{"compound": "NbNaS₂", "space_group": "P6₃/mmc, No. 194", "method": "r2SCAN meta-GGA", "high-frequency dielectric constant ε_∞ (r2SCAN)": 10.59}
{"compound": "Al₂CaO₄", "space_group": "P2₁/m, No. 11", "method": "r2SCAN meta-GGA", "high-frequency dielectric constant ε_∞ (r2SCAN)": 3.08}
{"compound": "UK₄O₅", "space_group": "P-1, No. 2", "method": "r2SCAN meta-GGA", "high-frequency dielectric constant ε_∞ (r2SCAN)": 3.03}
{"compound": "SiTeS", "space_group": "P2₁/c, No. 14", "method": "r2SCAN meta-GGA", "high-frequency dielectric constant ε_∞ (r2SCAN)": 5.70}
{"compound": "InNaGeSe₄", "space_group": "P2₁/c, No. 14", "method": "r2SCAN meta-GGA", "high-frequency dielectric constant ε_∞ (r2SCAN)": 5.32}
{"compound": "BiNaO₂", "space_group": "C2/c, No. 15", "method": "r2SCAN meta-GGA", "high-frequency dielectric constant ε_∞ (r2SCAN)": 4.76}
{"compound": "ZnCu₂SiTe₃S", "space_group": "Cm, No. 8", "method": "r2SCAN meta-GGA", "high-frequency dielectric constant ε_∞ (r2SCAN)": 9.67}
{"compound": "ScMg₂SbO₆", "space_group": "R3, No. 146", "method": "r2SCAN meta-GGA", "high-frequency dielectric constant ε_∞ (r2SCAN)": 3.67}
{"compound": "ZnSnN2", "space_group": "P3m1", "method": "r2SCAN meta-GGA", "high-frequency dielectric constant ε_∞ (r2SCAN)": 7.54}
{"compound": "(SF3)(BF4)", "space_group": "Pnma", "method": "r2SCAN meta-GGA", "high-frequency dielectric constant ε_∞ (r2SCAN)": 2.01}
{"compound": "SnAg₂K₂Se₄", "space_group": "P2/c, No. 13", "method": "r2SCAN meta-GGA", "high-frequency dielectric constant ε_∞ (r2SCAN)": 5.69}
{"compound": "AlCdSbS", "space_group": "R3m, No. 160", "method": "r2SCAN meta-GGA", "high-frequency dielectric constant ε_∞ (r2SCAN)": 7.62}
{"compound": "Ga₈Ag₇TlO₁₆", "space_group": "P1, No. 1", "method": "r2SCAN meta-GGA", "high-frequency dielectric constant ε_∞ (r2SCAN)": 4.73}
{"compound": "Sn₂Zn₂Sb₃P", "space_group": "C2, No. 5", "method": "r2SCAN meta-GGA", "high-frequency dielectric constant ε_∞ (r2SCAN)": 16.04}
{"compound": "Ca₂Rb₃F₇", "space_group": "I4/mmm, No. 139", "method": "r2SCAN meta-GGA", "high-frequency dielectric constant ε_∞ (r2SCAN)": 2.05}
{"compound": "Zn₂HgMgS₄", "space_group": "I-4, No. 82", "method": "r2SCAN meta-GGA", "high-frequency dielectric constant ε_∞ (r2SCAN)": 5.56}
{"compound": "GaBe₂CuTe₄", "space_group": "I-42m, No. 121", "method": "r2SCAN meta-GGA", "high-frequency dielectric constant ε_∞ (r2SCAN)": 8.68}
{"compound": "olivine-type Ca₂SiS₄", "method": "r2SCAN meta-GGA", "high-frequency dielectric constant ε_∞ (r2SCAN)": 4.08}
{"compound": "SnPtSe", "space_group": "P2₁3, No. 198", "method": "r2SCAN meta-GGA", "high-frequency dielectric constant ε_∞ (r2SCAN)": 21.37}
{"compound": "Cd₂Cu₂Ba₂S₅", "space_group": "C2/m, No. 12", "method": "r2SCAN meta-GGA", "high-frequency dielectric constant ε_∞ (r2SCAN)": 6.88}
{"compound": "C₄P₂F₁₂", "space_group": "P-1, No. 2", "method": "r2SCAN meta-GGA", "high-frequency dielectric constant ε_∞ (r2SCAN)": 2.28}
{"compound": "Zr₂N₂Se", "space_group": "P6₃/mmc, No. 194", "method": "r2SCAN meta-GGA", "high-frequency dielectric constant ε_∞ (r2SCAN)": 9.33}
{"compound": "MgCu₂SiTe₄", "space_group": "I-42m, No. 121", "method": "r2SCAN meta-GGA", "high-frequency dielectric constant ε_∞ (r2SCAN)": 9.25}
{"compound": "SrZn2O3", "space_group": "Pnma", "method": "r2SCAN meta-GGA", "high-frequency dielectric constant ε_∞ (r2SCAN)": 3.95}